First-principles data

At the r²SCAN level, Mg on Hf's site next to interstitial H in monoclinic HfO2 [P21/c] (charge -1) (remark: such values missed their lab check) shows an initial-state shift in O 1s core-electron binding energy (ΔCEBE) from its perfect-crystal value, for a single atom 3.0 Å from the defect center of -0.48 eV, an average change in oxygen 1s binding energy from its perfect-crystal value for 2 atoms 3.2 Å from the defect center (initial-state approximation) of -0.13 eV, an initial-state shift in O 1s core-electron binding energy (ΔCEBE) from its perfect-crystal value, for a single atom 3.3 Å from the defect center of -0.17 eV and an initial-state shift in O 1s core-electron binding energy (ΔCEBE) from its perfect-crystal value, for a single atom 3.6 Å from the defect center of -0.11 eV.
According to r²SCAN, the nitrogen interstitial in low quartz (SiO2) (charge +1) (remark: such values missed their lab check) has an initial-state ΔBE(O 1s) w.r.t. perfect crystal (one atom at r = 3.1 Å from defect center, 3rd highest value of 4 site types at this r) of 0.78 eV, an initial-state O 1s core-level binding energy shift relative to the pristine crystal for an atom 3.1 Å from the defect center (2nd highest value among 4 inequivalent site types at that distance) of 0.84 eV, a mean initial-state O 1s core-level shift (ΔBE) from the perfect lattice for 2 atoms in the shell 3.1 Å from the defect center, highest in value of the shell's 4 environments of 1.44 eV and an initial-state shift in O 1s core-electron binding energy (ΔCEBE) from its perfect-crystal value, for a single atom 3.3 Å from the defect center of 1.37 eV.